Computed values

DFT-LDA predicts that a (111) film of TiH2 (about 10 Å thick, with Br for the outermost H) has a calculated electronic band gap of 0.00 eV.